orthorhombic La3GaO6 (Cmc2_1), Mg interstitial (Mg_{i}) / the study of a defect (r2SCAN, against HSE06's band edges) / defect's formation energy in mid-gap, under the growth that favours it: 1.61 eV / interstitial's formation energy in mid-gap, from its element: -0.47 eV